Calculated properties

With MACE-MPA-0 (machine-learned potential), we obtain for CdZn2O3 (P3m1) a cell volume per atom of 14 A^3/atom.
Calculations on ordered Ti4FeZn0.5Cd0.5 (I4/mmm) (ε_[001] = +1.5%, uniaxial) with HISS yield a calculated electronic band gap of 0.0 eV.